First-principles data

crystal; symmetry; case; functional; remark; result
α-As2Te3; No. 12; Ta at an interstitial site; DD-RSH-CAM; this charge state isn't settled; "shortest Ta–Te bond length, q = +5 2.62 Å; shortest Ta–Te bond length, q = +3 2.56 Å; shortest Ta–As bond length, q = +1 2.65 Å; shortest Ta–As bond length, q = 0 2.66 Å"
rhombohedral Sb2Te3; No. 166; Ta at an interstitial site; HSE06; -; "shortest Ta–Te bond length, q = +3 2.59 Å; shortest Ta–Te bond length, q = -1 2.65 Å"